Calculated properties

## outward diffusive transport of phosphorus at the stepped (211)-oriented Ir surface, 1.4 P atoms/nm², from its most stable site up to 2.15 Å deep to that on the surface
r2SCAN+rVV10 on rescaled rev-vdW-DF2 geometries results
remark: not checked against measurements; a host atom moved far off its site; metastable, as a structure with a displaced host atom lies lower; the saddle leads to a state with a displaced host atom
overall barrier (without zero-point energy): 0.20 eV

## fluorite CaF2, interstitial cobalt atom (Co_i), in the lowest form on its migration path
DFT-r2SCAN results
remark: the supercell may bias an open shell's anisotropy; not checked against measurements
lowest principal value of the elastic dipole (positive if it expands the crystal) (charge +1, Fermi level at the valence band top): 3.6 eV
middle principal value of the elastic dipole (positive if it expands the crystal) (charge +1, Fermi level at the valence band top): 3.6 eV
highest principal value of the elastic dipole (positive if it expands the crystal) (charge +1, Fermi level at the valence band top): 9.0 eV